Simulation summary

crystal & space group & system & theory & remark & equilibrium activation energy of diffusion by Rh vacancies, from its most stable site (Rh-rich) [eV] & equilibrium activation energy of diffusion by Rh vacancies, from its most stable site (Al-rich) [eV] \\
\hline
RhAl (rhodium aluminide) & Pm-3m, no. 221 & Cd solute, rich limits set by the pure elements or spontaneous vacancies, ignoring other compounds & optB86b-vdW on r2SCAN geometries & the same calculation in r2SCAN missed its lab check; may not be converged with the cell's size; this route is in doubt & 8.47 & 3.27 \\